{"formula": "Ta2Si", "sg": "I4/mcm", "case": "Mo substituting for Si, 1 in 8", "xc": "optB88-vdW", "remark": "doubtful: it includes the strain energy of another functional's geometry", "substitution energy [eV]": 2.44}
{"formula": "tetragonal CoNb4P", "sg": "P4/mcc, no. 124", "case": "substitutional arsenic impurity at the phosphorus site (As_P), 1 in 4", "xc": "PET-MAD-S 1.6 (machine-learned potential)", "substitution energy [eV]": 0.89}
{"formula": "B4P2AsSb", "sg": "P-4m2", "case": "S substituting for As, 1 in 8", "xc": "PBEsol", "remark": "doubtful", "substitution energy [eV]": 0.86}
{"formula": "cubic CrH6Sc2", "sg": "Fm-3m, no. 225", "case": "substitutional vanadium impurity at the chromium site, 1 in 4", "xc": "r2SCAN", "substitution energy [eV]": 0.82}
{"formula": "orthorhombic Al2BGaP4", "sg": "Amm2, no. 38", "case": "substitutional zinc impurity at the aluminum site (Zn_Al), 1 in 8", "xc": "PET-MAD-S 1.6 (machine-learned potential)", "substitution energy [eV]": 1.11}
{"formula": "monoclinic ordered Ga2.5Al1.5N3P", "sg": "Cm, no. 8", "case": "substitutional magnesium impurity at the aluminum site (Mg_Al) (site 3 of 3), 1 in 6", "xc": "r2SCAN+SOC", "remark": "doubtful: it includes the strain energy of another functional's geometry", "substitution energy [eV]": 1.03}
{"formula": "orthorhombic Ag2S3Si", "sg": "Cmc2_1, no. 36", "case": "substitutional tin impurity at the silicon site (Sn_Si), 1 in 6", "xc": "SG4", "substitution energy [eV]": 0.96}
{"formula": "monoclinic AlAsGa2Sb2", "sg": "P2, no. 3", "case": "substitutional phosphorus impurity at the antimony site (P_Sb) (site 3 of 3), 1 in 8", "xc": "HSE06", "remark": "doubtful: it includes the strain energy of another functional's geometry", "substitution energy [eV]": -0.43}
{"formula": "tetragonal AuCuMg4", "sg": "I422, no. 97", "case": "substitutional manganese impurity at the copper site (Mn_Cu), 1 in 4", "xc": "r2SCAN", "substitution energy [eV]": 0.65}
{"formula": "monoclinic SSeZr", "sg": "Pm, no. 6", "case": "substitutional niobium impurity at the zirconium site (Nb_Zr) (next to 4 S and 2 Se), 1 in 8", "xc": "HSE06+D3(BJ)", "remark": "doubtful", "substitution energy [eV]": 2.46}
{"formula": "tetragonal Co2Si2W", "sg": "I4/mmm, no. 139", "case": "substitutional titanium impurity at the tungsten site (Ti_W), 1 in 5", "xc": "PBEsol", "substitution energy [eV]": -2.55}
{"formula": "rhombohedral Ag3S8Zr3", "sg": "R-3m, no. 166", "case": "substitutional hafnium impurity at the zirconium site (Hf_Zr), 1 in 6", "xc": "OFR2", "remark": "doubtful: it includes the strain energy of another functional's geometry", "substitution energy [eV]": -0.04}